First-principles data

When Cd₂ZnTe₃(100) [Imm2] is calculated with r2SCAN+rVV10, the specific surface energy is 0.38 J m⁻².

We ran r²SCAN on AgCd₃InS₅(011̄) [P1] and found that its specific surface energy is 0.35 J m⁻².

When Tl₂Cu₂SnTe₄(010) [Fmm2] is calculated with r²SCAN, the specific surface energy is 0.17 J m⁻².

When the (100) surface of Nb2Sb24O41 [P222] is calculated with r²SCAN, the specific surface energy is 0.30 J m⁻².

When Hf₃O(112̄6) [R3̄c] is calculated with GGA-PBEsol, the specific surface energy is 2.25 J m⁻².

When Sc₅As₂(110) [C2/c] is calculated with r²SCAN, the specific surface energy is 1.28 J m⁻².

When Sc₂OsIr(111) [Fm3̄m] is calculated with r²SCAN, the specific surface energy is 2.35 J m⁻².

We ran r²SCAN on tetragonal Ru₂Si₃(102) (remark: may be polar) and found that its specific surface energy is 1.83 J m⁻².

When Sc₃Zr₂In₃(0001) [P6₃/mcm] is calculated with r²SCAN, the specific surface energy is 1.30 J m⁻².

We ran r²SCAN on TiAs(101̄0) [P6₃/mmc] and found that its specific surface energy is 1.16 J m⁻².

When PbGe(BO₃)₂(011̄8) [R3̄] is calculated with r²SCAN, the specific surface energy is 0.75 J m⁻².

When ordered Hg₀.₇₅Zn₀.₂₅Te(102) [I4̄2m] is calculated with r²SCAN, the specific surface energy is 0.19 J m⁻².